First-principles data

We ran r2SCANh on Ag2SiO3 [P212121] and found that its calculated VBM–CBM gap is 1.85 eV.
When Sr₆P₃N [R3̄, #148] is calculated with r2SCAN meta-GGA, the average volume per atom is 31.7 Å³ per atom.
When calcite-type AlBO₃ is calculated with G0W0 from r2SCAN, before the exciton, the calculated Eg (G0W0, no excitonic correction) is 9.44 eV.
When Mg₃₁NbC₄₈ [Cm, #8] is calculated with r2SCAN meta-GGA, the average volume per atom is 10.8 Å³ per atom.